Formula, Symmetry, Theory, Vacuum level offset ΔE_vac between the two sides of an isolated layer [eV]
BaPb2As2, "R-3m, no. 166", vdW-DF3-opt2, 0.00
SnSb2Te4, "R-3m, no. 166", optB86b-vdW, 0.00